Calculated properties

At the r2SCAN meta-GGA level, the (11-20) surface of YGaGe [P3m1] (6.2 Å film) (remark: doubtful: the cells may differ in a second way, such as a distortion that only some of them made, so their differences needn't come from the stated change) shows a surface energy of 1.01 J/m².

According to DFT (PBEsol), the (10-11) surface plane of Cu-Al compound CuAl4 [R-3m] (film thickness 7.3 Å) has a surface energy of 1.05 J/m².